Calculated properties

Compound & Case & Functional & Remark & Average relative displacement of anions and cations on polarization reversal [Å] & Path-averaged Z* per anion [e] \\
\hline
ZrO₂:(La,Nb) in the polar Pca2₁ phase, on 12.5% and 12.5% of cation sites respectively & stress-free, single Zr₂₄La₄Nb₄O₆₄ special quasirandom structure, collective polarization reversal through the nonpolar tetragonal intermediate & r²SCAN+rVV10 & the polar phase is strongly distorted & 0.419 & -2.00 \\
ZrO₂:Ba (Pca2₁, 3.12% cation-site substitution, 1.56% of O sites vacant for charge balance) & (001)-oriented film at -1% epitaxial strain, biaxial, one Zr₃₁BaO₆₃ special quasirandom structure, uniform switching in which polar layers become spacers and vice versa & r²SCAN+rVV10 & - & 0.555 & -2.01 \\
Hf₀.₅Zr₀.₅O₂:(Ca,W) in the polar Pca2₁ phase, on 6.25% and 6.25% of cation sites respectively & unstressed, one Hf₁₄Zr₁₄Ca₂W₂O₆₄ SQS, uniform polarization inversion, SA-type oxygen displacement across the cation planes, Pbcm structure on the path & r²SCAN+rVV10 & - & 0.703 & -2.02 \\
ZrO₂:Y (Pca2₁, 6.25% cation-site substitution, 1.56% of O sites vacant for charge balance) & (001) layer under equibiaxial strain of +3%, one Zr₃₀Y₂O₆₃ special quasi-random cell, domain-wall-free switching through Pbcm with oxygen displaced across the cation layers & r²SCAN+rVV10 & - & 0.785 & -2.09 \\